{"formula": "tetragonal AgCuAu", "sg": "I4mm, tetragonal", "case": "under an applied pressure of 16 GPa", "xc": "r2SCAN meta-GGA", "density of states N(E) averaged over approximately EF ± 0.2 eV [states/eV per atom]": 0.252, "average vF [10⁵ m/s]": 11.14}
{"formula": "hexagonal Pt₂Ge", "sg": "P6₃/mmc, hexagonal", "case": "using the Ni₂Ge cell parameters", "xc": "DFT (PBEsol)", "density of states N(E) averaged over approximately EF ± 0.2 eV [states/eV per atom]": 0.416}
{"formula": "rhombohedral ordered ZnS₀.₅Se₀.₅", "sg": "R-3m, rhombohedral", "xc": "DFT (PBE)", "density of states N(E) averaged over approximately EF ± 0.2 eV [states/eV per atom]": 0.209, "average vF [10⁵ m/s]": 3.984}
{"formula": "cubic Zn₃P₂", "sg": "Pn-3m, cubic", "case": "using the Zn₃As₂ cell parameters", "xc": "DFT (PBE)", "remark": "doubtful", "density of states N(E) averaged over approximately EF ± 0.2 eV [states/eV per atom]": 0.146}
{"formula": "tetragonal SrCaRuO₄", "sg": "I4mm, tetragonal", "xc": "vdW-DF-cx", "density of states N(E) averaged over approximately EF ± 0.2 eV [states/eV per atom]": 0.465}
{"formula": "orthorhombic IrCoNiSi₆", "sg": "Imm2, orthorhombic", "xc": "revPBE", "density of states N(E) averaged over approximately EF ± 0.2 eV [states/eV per atom]": 0.255}
{"formula": "trigonal PtReSe₄", "sg": "P3m1, trigonal", "case": "under an applied pressure of 4.5 GPa", "xc": "DFT-LDA", "density of states N(E) averaged over approximately EF ± 0.2 eV [states/eV per atom]": 0.643, "spin polarization near the Fermi level [%]": 59.12, "maximum spin magnetic moment on a single atom [Bohr magnetons]": 0.701}
{"formula": "orthorhombic TaTiSi₄", "sg": "Amm2, orthorhombic", "xc": "DFT (PBEsol)", "density of states N(E) averaged over approximately EF ± 0.2 eV [states/eV per atom]": 0.439}
{"formula": "B2 RuGa", "sg": "Pm-3m", "xc": "revPBE", "density of states N(E) averaged over approximately EF ± 0.2 eV [states/eV per atom]": 0.953, "average vF [10⁵ m/s]": 4.557}
{"formula": "Zr₂CS MAX phase", "sg": "P6₃/mmc, hexagonal", "xc": "SCAN", "density of states N(E) averaged over approximately EF ± 0.2 eV [states/eV per atom]": 0.194}
{"formula": "rhombohedral HfNbCN", "sg": "R3m, rhombohedral", "case": "under an applied pressure of 5 GPa", "xc": "DFT (PBE)", "density of states N(E) averaged over approximately EF ± 0.2 eV [states/eV per atom]": 0.331, "average vF [10⁵ m/s]": 6.662}
{"formula": "orthorhombic Si₃C", "sg": "Pmn2₁, orthorhombic", "xc": "GFN1-xTB (tight binding)", "density of states N(E) averaged over approximately EF ± 0.2 eV [states/eV per atom]": 0.051}
{"formula": "orthorhombic ordered Zr₀.₄Ti₀.₆N", "sg": "Immm, orthorhombic", "xc": "DFT-LDA", "density of states N(E) averaged over approximately EF ± 0.2 eV [states/eV per atom]": 0.372}
{"formula": "Ti₃Se₅S", "case": "two-dimensional (2D) nanosheet", "xc": "DFT (PBE)", "density of states N(E) averaged over approximately EF ± 0.2 eV [states/eV per atom]": 0.252}
{"formula": "ScInSe2Te", "case": "sheet, on the lattice of ScAsSe2Te", "xc": "DFT-LDA", "density of states N(E) averaged over approximately EF ± 0.2 eV [states/eV per atom]": 0.249}
{"formula": "tetragonal TiGe₂", "sg": "I4/mmm, tetragonal", "xc": "optB88-vdW", "density of states N(E) averaged over approximately EF ± 0.2 eV [states/eV per atom]": 0.942, "average vF [10⁵ m/s]": 4.132, "relative energy vs. the Fddd polymorph [meV/atom]": 165.7}
{"formula": "NdPd2As2", "sg": "I4/mmm", "xc": "DFT (PBE)", "density of states N(E) averaged over approximately EF ± 0.2 eV [states/eV per atom]": 1.007, "spin polarization near the Fermi level [%]": 61.56, "maximum spin magnetic moment on a single atom [Bohr magnetons]": 3.111}
{"formula": "cubic CrN", "sg": "Fm-3m, cubic", "case": "using the NbN cell parameters", "xc": "revPBE", "remark": "doubtful", "density of states N(E) averaged over approximately EF ± 0.2 eV [states/eV per atom]": 0.595}
{"formula": "monoclinic ordered PtPdGe₀.₅Si₁.₅", "sg": "Pm, monoclinic", "xc": "DFT (PBE)", "density of states N(E) averaged over approximately EF ± 0.2 eV [states/eV per atom]": 0.289}
{"formula": "L12 Au₃Cu", "case": "under biaxial strain of +1% in the (001) plane", "xc": "DFT (PBE)", "remark": "doubtful", "density of states N(E) averaged over approximately EF ± 0.2 eV [states/eV per atom]": 0.261}
{"formula": "orthorhombic ordered Zr₀.₅Ti₀.₅Ge", "sg": "Amm2, orthorhombic", "case": "under biaxial strain of +2% in the (001) plane", "xc": "revTPSS", "density of states N(E) averaged over approximately EF ± 0.2 eV [states/eV per atom]": 0.464}
{"formula": "hcp Al", "sg": "P6₃/mmc, hexagonal", "xc": "r2SCAN meta-GGA", "density of states N(E) averaged over approximately EF ± 0.2 eV [states/eV per atom]": 0.381, "average vF [10⁵ m/s]": 15.28}
{"formula": "monoclinic Co₅Ni", "sg": "P2/m, monoclinic", "case": "under biaxial strain of +1.5% in the (001) plane", "xc": "WC", "density of states N(E) averaged over approximately EF ± 0.2 eV [states/eV per atom]": 1.110, "spin polarization near the Fermi level [%]": -72.58, "maximum spin magnetic moment on a single atom [Bohr magnetons]": 1.720}
{"formula": "hexagonal MnRuAs", "sg": "P-62m, hexagonal", "xc": "DFT (PBEsol)", "density of states N(E) averaged over approximately EF ± 0.2 eV [states/eV per atom]": 0.525, "spin polarization near the Fermi level [%]": -25.85, "maximum spin magnetic moment on a single atom [Bohr magnetons]": 3.428}